BaGe4O9 in P321, C at the O position (C_{O}), site 6g at 0.25 0.51 0.33 by r2SCAN with HSE06 band edges (remark: further charges may be stable; The perfect crystal gains by a distortion that a defect or a carrier set off in another calculation, so it is probably unstable at 0 K, and these numbers are for the undistorted form) → transition level below conduction band (0/-1) 1.06 eV
delafossite GaCuO2 in R-3m, Ga self-interstitial (Ga_{i}) by r2SCAN with HSE06 band edges (remark: further charges may be stable) → transition level above valence band (+3/+2) 0.19 eV
Bi2TeSe2 in R3m, holes by r2SCAN + spin-orbit coupling (remark: The undoped crystal's own electrons and holes change the coefficient by 10 μV/K or more up to 10¹⁸ per cm³ at 300 K, up to 10¹⁹ at 600 K and up to 10²⁰ at 900 K, and the second set's often at heavier doping and lower temperature too. Those values, of which some even have their sign reversed, hang on the gap, and on giving electrons and holes the same relaxation time. r2SCAN usually makes a gap too narrow. HSE06 gives these bands a gap of 0.05 eV) → Seebeck coefficient at 600 K (doping 1e+18 per cm³) 9 μV/K
Cs2B12H12 in Fm-3, at 300 K by DFT (r2SCAN) → lattice thermal conductivity 1.2 W/(m K), isotopically pure lattice thermal conductivity 1.2 W/(m K), lattice thermal conductivity in 100 nm grains 0.81 W/(m K), lattice thermal diffusivity 1.0 mm²/s, heat capacity weighted anharmonic linewidth percent of frequency 2.2
hexagonal Ge2Sb2Te5, p-type conduction by r2SCAN + spin-orbit coupling (remark: The undoped crystal's own electrons and holes change the coefficient by 10 μV/K or more up to 10¹⁸ per cm³ at 300 K, up to 10¹⁹ at 600 K and up to 10²⁰ at 900 K, and the second set's often at heavier doping and lower temperature too. Those values hang on the gap, and on giving electrons and holes the same relaxation time. r2SCAN usually makes a gap too narrow. HSE06 gives these bands a gap of 0.25 eV) → highest power factor over relaxation time (with a coefficient of at least 100 microvolt per K, 300 K) 23 ×10¹⁰ W/(m K² s)
glassy germanium-antimony-tellurium (32 at.% Ge, 34 at.% Sb and 34 at.% Te) by r2SCAN with HSE06's shift (remark: a learned potential made the glass; this method failed a lab check: Tauc gap, between like materials) → calculated Tauc gap 0.334 eV
IrRu5V2 in Amm2, 193Ir Mössbauer spectroscopy by DFT (r2SCAN) → quadrupole splitting (Ir) -0.20 mm/s, field gradient Vzz (Ir) -1.27 ×10²¹ V/m², field gradient's asymmetry (Ir) 0.24
HgCu2GeTe2S2 in Fmm2, p-type conduction by HSE06 + spin-orbit coupling → Seebeck coefficient at 300 K (doping 1e+18 per cm³) 410 μV/K, Seebeck coefficient at 300 K (doping 1e+19 per cm³) 227 μV/K, Seebeck coefficient at 300 K (doping 1e+20 per cm³) 113 μV/K, Seebeck coefficient at 300 K (doping 1e+21 per cm³) 68 μV/K
Cs2PtI6 in Fm-3m by HSE06 + spin-orbit coupling → undoped Seebeck coefficient (600 K) -527 μV/K, undoped Seebeck coefficient (900 K) -368 μV/K
Ru2MnNb in Fm-3m by r2SCAN + spin-orbit coupling → orbital moments (spins along [1 1 −1], Mn) 0.020 μB, orbital moments (spins along [1 1 −1], Ru) 0.014 μB, orbital moments (spins along [1 −1 0], Mn) 0.023 μB, orbital moments (spins along [1 −1 0], Ru) 0.006 μB
NdCu3Fe4O12 in Im-3, at 600 K by r2SCAN+U → lattice thermal conductivity 5.1 W/(m K), lattice thermal conductivity in 100 nm grains 3.6 W/(m K), lattice thermal diffusivity 1.3 mm²/s
Pt2NiMo in I4/mmm by DFT (r2SCAN) → spin wave stiffness 283 meV Å², exchange stiffness 0.78 pJ/m
Fe2KS2 in I4/mmm by r2SCAN shifted to the HSE06 gap → direct absorption at 589 nm 17 per μm
MgZrHg2 in P4/mmm by DFT (r2SCAN) → field gradient Vzz (Hg) -6.37 ×10²¹ V/m²
As2P in P1 by DFT (r2SCAN) → energy above hull 65 meV/atom
Rh2NiB in Pnma by r2SCAN + spin-orbit coupling → magnetic anisotropy energy 0.012 meV per magnetic atom
Al6Ca5O14 in Cmc2_1 by DFT (r2SCAN) (remark: signs depend on the cell's orientation) → second-harmonic coefficient (d31) -0.10 pm/V, second-harmonic coefficient (d32) 0.08 pm/V, second-harmonic coefficient (d33) -0.05 pm/V
Pt3Mg2Ge in R-3m by DFT (r2SCAN) → field gradient Vzz (Pt) 22.9 ×10²¹ V/m², field gradient's asymmetry (Pt) 0.89
Ba5Pt2Au2 in Cmce, 197Au Mössbauer spectrum by DFT (r2SCAN) → quadrupole splitting (Au) -0.81 mm/s, field gradient Vzz (Au) -7.52 ×10²¹ V/m², field gradient's asymmetry (Au) 0.27
CuPt4Mn3 in Pmmm by r2SCAN + spin-orbit coupling → magnetic anisotropy constant 0.49 MJ/m³, magnetic anisotropy energy 0.12 meV per magnetic atom, magnetic anisotropy field 2.7 T, magnetic hardness parameter 1.70, bound on the energy product 42 kJ/m³
GaSc in Cmcm by DFT (r2SCAN) → Curie temperature 34 K
V2OsRbO8 in P-1 by r2SCAN shifted to the HSE06 gap → calculated onset above band gap 0.07 eV, onset of direct absorption at 10 per μm 2.43 eV, direct absorption at 589 nm 4.0 per μm, efficiency of an ideal solar cell 0.5 μm thick by direct absorption 19.8 %
Ta2O5 in Cm by DFT (r2SCAN) → rms displacement along one axis at 0 K (Ta) 0.028 Å, rms displacement along one axis at 0 K (O) 0.055 Å
AuIrHf in I4mm by DFT (r2SCAN) → field gradient Vzz (Ir) -36.2 ×10²¹ V/m², field gradient's asymmetry (Ir) 0.00